Calculated properties

| compound | symmetry | case | method | result |
|---|---|---|---|---|
| SnC | R3m | - | PET-OMat-S (machine-learned potential) | formation energy 0.76 eV per atom |
| lanthanum yttrium oxide (LaYO3) | P3m1 | +1% uniaxial strain along [0001] | PBEsol | lattice constant a 3.771 Å; lattice constant c 17.87 Å; density 6.243 g/cm³; mean distance to the nearest neighbour 2.332 Å; shortest distance from Y to its first shell of neighbours 2.224 Å; longest distance from Y to its first shell of neighbours 2.557 Å |